Computed values

| crystal | space group | case | theory | remark | result |
|---|---|---|---|---|---|
| the gas-phase dissociative ionization e⁻ + HfCl2(NMe2)2 → HfCl2(NMe2)⁺ + NMe2 + 2 e⁻ | - | - | r²SCAN-D4//ωB97X-D3(BJ) | not checked against measurements | 0 K thermochemical threshold energy 10.76 eV |
| the product complex of the gas-phase ligand exchange RuF5 + SiH2Cl2 → RuClF4 + SiH2ClF | - | quartet | ωB97M-V//ωB97X-D3(BJ) | not checked against measurements | enthalpy at 298 K with respect to the infinitely separated reactants -138.5 kJ mol⁻¹ |
| the gas-phase ion-pair formation e⁻ + Y(NH2)3 → Y(NH2)2⁺ + NH2⁻ + e⁻ | - | - | r²SCAN-D4//ωB97X-D3(BJ) | not checked against measurements | 0 K thermochemical threshold energy 8.86 eV |
| amorphous InGaZnO4 | - | In atom (bonded to 6 O; 2.83 Å from the defect) at interstitial H (charge +1; as a hydroxyl; nearest metals Ga at 2.3 Å, Zn at 2.6 Å, In at 2.8 Å, In at 2.9 Å and In at 3.0 Å) | HSE06 on r²SCAN geometries | such values missed their lab check, which had only other elements; a learned potential made the glass; includes a lasting rearrangement of the glass | nuclear quadrupole interaction constant C_Q(¹¹⁵In) 185 MHz |
| amorphous In-Ga-Zn oxide (In:Ga:Zn = 2:1:2) | - | In atom (with a share of the trapped electrons; neighbours O at 2.11, 2.18, 2.34 and 2.39 Å; nearest metal Ga at 2.70 Å; 2.01 Å from the defect) at an O vacancy (charge 0; the missing O was bonded to 3 In and 1 Ga; nearest metals Ga at 1.8 Å, In at 2.0 Å, In at 2.4 Å, In at 2.5 Å and Ga at 3.5 Å) | LAK ΔSCF on r²SCAN geometries | not checked against measurements; a learned potential made the glass | In 3d binding energy relative to the average for indium in the defect-free film -0.20 eV |
| CuAl2 | I4/mcm | free-standing 0.6 nm diameter [100] nanowire, 12 atoms per repeat, as Al8Cu4, 300 K, current along the wire | RPBE on rescaled r²SCAN geometries | not checked against measurements; partly reconstructed from the ideal cut | conductance in the ballistic limit 3.66 G₀; Sharvin conductance per unit area 0.948 ×10¹⁵ S/m²; per-area ballistic conductance ratio (G/A)/(G/A)_bulk 1.01; conductivity normalised by its bulk value at the same constant τ 0.630 |
| the reaction Ru(chd)(CO)2* → Ru(CO)2* + chd* on Al-terminated RuAl(100) | - | chd: 1,3-cyclohexadiene | rev-vdW-DF2 | this method missed its lab check; no saddle was found on the path | energy barrier of the proposed pathway from the adsorbed reactant 0.77 eV |
| Al3Li | Pm-3m, #221 | native Al interstitial, interstitial void site, not a split interstitial, lowest-energy configuration found | RPBE + dilute-defect thermodynamics with r²SCAN vibrations | not checked against measurements | lg cd at thermal equilibrium, 400 °C, stoichiometric material, cd per lattice site -15.3; log10 ceq (per lattice site) at 400 °C, Al-rich by 0.2 at.% -15.3; log10 ceq (per lattice site) at 400 °C, Li-rich by 0.2 at.% -15.3 |
| stepped (0001) surface of 4H-SiC (bilayer step height), all other surface sites capped by H | - | reaction SiH2Cl2(g) → SiHCl2* + H* (dissociative adsorption; SiHCl2 goes to the C atom and H to the Si atom) at an atom of a step's edge and a top atom bonded to it (bare C and bare Si), 2.62 nm² surface cell | HSE06-D3(BJ)//r²SCAN+rVV10 | r2SCAN+rVV10 missed its lab check on barriers | activation energy from the adsorbed state 0.27 eV; ETS relative to separated reactants -0.56 eV; reverse barrier 2.38 eV; effective energy barrier (largest climb from any state to any later state on the path) 0.27 eV |
| *AlClI3 → *AlI3 + *Cl on the Al/Co-terminated CoAl(110) facet | - | - | r²SCAN+rVV10//rev-vdW-DF2 | this method puts whole depositions too far uphill; an adsorbate has partly split; the slab's lower magnetic state isn't used | reaction energy at infinite separation of the adsorbed species -1.15 eV |
| wurtzite ZnO | P63mc, #186 | Mn at the Zn position, charge +1, spin 2, about Cs symmetry, nucleus: Zn with 4 O at 1.95 to 2.00 Å, 3.32 Å from the atom with the most spin, mean of 2 alike | r²SCAN on HSE06 geometries | - | ⁶⁷Zn electric quadrupole coupling e²qQ/h 10.7 MHz; integrated spin magnetization in the atom's Voronoi volume 0.008 electrons |
| HfCp(NMe2)3 adsorbed on bare cubic TaN(100), distorted | - | non-dissociative adsorption, θ = 0.65 nm⁻² | rev-vdW-DF2 | the same calculation in r2SCAN+rVV10 missed its lab check; the thin slab distorts; the surface is metastable, as it has a lower form; a bond of the surface opens | adsorption energy, defined as E(adsorbate/surface) − E(surface) − E(free adsorbate) -2.95 eV |
| gaseous Si(SiH3)Cl3⁻ | - | doublet, anion of: trichloro(silyl)silane | ωB97X-D3(BJ) | - | Hirshfeld (stockholder) charge of the central Si 0.07 e; net Hirshfeld charge of the SiH3 fragment -0.17 e; least positive Hirshfeld partial charge among the chlorine atoms -0.33 e; maximum Cl partial atomic charge (Hirshfeld) -0.22 e; Hirshfeld spin population on the central Si atom 0.55; Hirshfeld spin on the silyl ligand 0.06 |
| o-HfO2 | Pca21, #29 | O monovacancy paired with an O monovacancy, charge -1, spin 1/2, on the O site with 4 Hf at a mean 2.18 Å and the O site with 4 Hf at a mean 2.18 Å, about C1 symmetry, nucleus: Hf with 7 O at 2.03 to 2.26 Å, 3.48 Å from the atom with the most spin | DFT-HSE06 | this charge is never the stable one; the electron may be partly the host's own | integrated spin magnetization in the atom's Voronoi volume 0.010 electrons; integrated d spin density inside the atomic PAW sphere 0.009 electrons |
| a single Ru adatom on monolayer MoS2 under 3% of biaxial tension | - | - | transition-state theory on PBEsol with r²SCAN+rVV10's prefactor | the same calculation in r2SCAN+rVV10 missed its lab check on barriers | hop frequency per pathway in the easiest direction at 25 °C 0.0017 s⁻¹; hop frequency per pathway in the easiest direction at 100 °C 2.1 s⁻¹; hop frequency per pathway in the easiest direction at 250 °C 7600 s⁻¹; hop frequency per pathway in the easiest direction at 400 °C 700000 s⁻¹ |
| the gas-phase dissociative ionization e⁻ + BCl(NEtMe) → BCl⁺ + NEtMe + 2 e⁻ | - | - | ωB97M-V//ωB97X-D3(BJ) | not checked against measurements | 0 K thermochemical threshold energy 13.46 eV |